First-principles data

| Crystal | Symmetry | Case | Functional | S–O bond length at the defect [Å] |
|---|---|---|---|---|
| monoclinic ZrO2 | P21/c | S on O's site, charge +2, at a 3-fold site of O, C1 symmetry | HSE06 at r2SCAN's lattice | 1.681 |